Calculated properties

Within PBEsol + non-self-consistent spin-orbit coupling on rescaled r²SCAN geometries, a free-standing 1.12 nm thick (100) film of TaC in Fm-3m (5 atomic layers, 300 K, current along [011]) (remark: not checked against measurements) is found to have a G_ball/W (ΔE_F = -0.2 eV) of 13.4 G₀/nm, a G_ball/W (ΔE_F = -0.1 eV) of 14.0 G₀/nm, a G_ball/W (ΔE_F = +0.1 eV) of 14.6 G₀/nm and a G_ball/W (ΔE_F = +0.2 eV) of 14.8 G₀/nm.

A Zn atom (bonded to 4 O; 3.42 Å from the defect) at an O vacancy (charge 0; the missing O was bonded to 2 In and 1 Zn; nearest metals In at 2.0 Å, In at 2.1 Å, Zn at 2.6 Å, Zn at 2.8 Å and Zn at 3.4 Å) in amorphous In-Zn oxide (In:Zn = 1:3) was studied in r²SCAN (remark: such values missed their lab check; a learned potential made the glass; it may ionize in a larger cell), where its electric quadrupole interaction constant C_Q(⁶⁷Zn) equals 18.0 MHz and its quadrupolar asymmetry parameter η_Q equals 0.41.

An O atom (bonded to 2 In and 1 Zn; to 3 In and 1 Zn without the defect; 3.14 Å from the defect) at an O vacancy holding one H (charge -1; as H on metal; the missing O was bonded to 3 Zn; nearest metals Zn at 1.7 Å, Zn at 1.7 Å, Zn at 2.8 Å, Zn at 3.1 Å and In at 3.1 Å) in amorphous In-Zn-O with In:Zn = 1:2 was studied in LAK on r²SCAN geometries (remark: such values missed their lab check; a learned potential made the glass; it may ionize in a larger cell; metals trap two of the electrons, and in HSE06 such forms are almost never as stable as charge +1; includes a lasting rearrangement of the glass), where its ¹⁷O quadrupolar coupling constant C_Q equals 3.94 MHz.

Within harmonic transition-state theory on optB88-vdW//rev-vdW-DF2, the surface reaction NH₃* + O* ⟶ NH₂* + OH* on the Ir(100) slab (remark: the same calculation in rev-vdW-DF2 missed its lab check on barriers) is found to have a log10 k_b (s⁻¹ per site, unit coverages) at 300 °C of 6.1.